Simulation summary

When the orthorhombic FeCoNi2(110) surface (space group No. 47) (film 4.0 angstroms in thickness) is calculated with PBEsol, the surface energy is 2.01 J/m2.
We ran PBE on the (001) surface of PdAs2 (space group Pa-3) (11.9 Å film) (remark: doubtful: it includes the strain energy of another functional's geometry) and found that its surface energy is 0.87 J/m2.
When neutral Mo on the W site in rhombohedral ordered W0.25Mo0.75 (space group No. 166) (supercell size: 32 atoms, chemical potential limit: W-rich) is calculated with r2SCAN (remark: doubtful: it includes the strain energy of another functional's geometry), the defect formation enthalpy ΔH_f is -0.01 eV.
We ran PBE on Br on the S site (site 2 of 3) in trigonal Cd2Zn2S3Se (space group No. 156) (substitution level 1/12) and found that its substitution energy E_sub is 0.95 eV.
We ran LDA on monoclinic In4Ga4As7P (space group No. 6) (remark: doubtful: it includes the strain energy of another functional's geometry) and found that its ΔH_f is -0.27 eV per atom.
We ran PBE on B substituting for C (site 2 of 2) in V4AlC3 MAX phase (space group P63/mmc) (16.7% B) and found that its density of electronic states g(E) within roughly 0.4 eV on either side of the Fermi level is 0.417 states/eV per atom.
When tetragonal Li2CaSi (space group No. 123) is calculated with SevenNet-l3i5 (machine-learned potential) (remark: without LO-TO splitting), the maximum zone-center phonon frequency (no LO-TO splitting) is 380 cm-1.
When the monoclinic ordered Hf0.5Zr0.5O2(010) surface (space group No. 7) (film 5.0 angstroms in thickness) is calculated with LDA, the ionization energy is 7.38 eV.